Compound; System; Theory; Remark; Result
amorphous Si3N4 with 4.3 NH2 and 4.3 NH per nm²; "N atom (bonded to 2 C and Hf; one of 3 alike) of intact adsorbed Hf(NMe2)4, coverage 0.86 per nm²"; PBEsol ΔSCF on r2SCAN+rVV10 geometries; "its lab check passed, but had no case like this; one small patch, and a learned potential made the glass; the surface is metastable, as it has a lower form; a bond of the surface opens"; "N 1s BE (vs. E_vac of the adsorbate-free surface, one-point calibration to experiment) 402.37 eV; ΔBE(N 1s) vs. the substrate peak 1.20 eV"
the reaction IrCp(CO)2* → IrCp(CO)* + CO* on Ir(211); -; harmonic transition-state theory on rev-vdW-DF2; "this method missed its lab check on barriers; a pose with a barely broken bond is lower; it probably has a faster way to split"; "log10 of the forward rate coefficient in s⁻¹ at 200 °C 12.4; log10 of the forward rate coefficient in s⁻¹ at 300 °C 12.6; log10 of the forward rate coefficient in s⁻¹ at 400 °C 12.6"
amorphous InGaZnO4; O atom (bonded to 2 In and 1 Ga at 1.86 to 2.21 Å), defect-free, quenched sample 5; HSE06 on r2SCAN geometries; "such values missed their lab check; a learned potential made the glass"; ¹⁷O quadrupolar coupling constant C_Q 4.59 MHz
the reaction HfCl* → Hf* + Cl* on Si-terminated HfSi(210) (axes b < c < a); -; rev-vdW-DF2; -; "Hf–Cl distance in the transition state, breaking bond 3.28 Å; magnitude of the imaginary vibrational wavenumber at the saddle point, slab kept rigid 66 cm^-1; q_Bader(ads) at the TS -0.12 e; ZPE correction to the forward barrier -0.01 eV"